First-principles data

[RPBE//rev-vdW-DF2] W(OH)F4 on the (110) surface of tungsten (remark: the same calculation in rev-vdW-DF2 missed its lab check): formation energy w.r.t. W(s) + HF(g) + H2O(g) + H2(g) = -3.30 eV
[optB88-vdW//rev-vdW-DF2] SiF3 adsorbed on Si/Ti-terminated Ti5Si3(0001) (remark: the same calculation in rev-vdW-DF2 missed its lab check; the program warned about an electronic state): E_form (ref. HF(g), SiH4(g), H2(g)) = -5.64 eV